Computed values

Within r2SCAN on r2SCAN+rVV10 geometries, a C atom (in C3NiO3; bonded to O and Ni, and to Hf of the surface) of the adsorbed product of the step Ni(CO)4 → Ni(CO)3* + CO on hydroxylated m-HfO2(-111) with terminal and bridging OH coverages of 2.3 and 2.3 nm⁻² (coverage = 0.76/nm2) (remark: the product may have lower forms) is found to have a ground-state QTAIM charge of C of 0.87 e. Within r2SCAN on r2SCAN+rVV10 geometries, a C atom (bonded to 2 O and C) of intact adsorbed EtCOOH on hydroxylated anatase TiO2 (001) facet with 4.7 singly coordinated OH groups per nm² (coverage = 0.78/nm2) (remark: the real surface's full reconstruction is left out; less sure, as electrons probably drifted into a level that the hole pulls down) is found to have a q_Bader(C) with the core hole (hole charge included) of 0.49 e and an adsorbate's uptake of Bader electrons in response to core ionisation (overstates the charge transfer) of 0.23.